Simulation summary

Formula	Case	Functional	Remark	ΔE_v (Si VBM − a-SiO2 VBM) [eV]	CBO, CBM of a-SiO2 minus CBM of Si [eV]
stack of SiO2 on Si(001) (model 3)	IF1	HISS	one small model of the interface; the same calculation in HSE06 missed its lab check	3.93	3.21